Computed values

| Crystal | Space group | Method | Elastic Debye temperature [K] |
|---|---|---|---|
| HfSiO4 (hafnium(IV) silicate) | No. 216 | PBE | 308.7 |
| Ga2NP | No. 115 | LDA | 499.6 |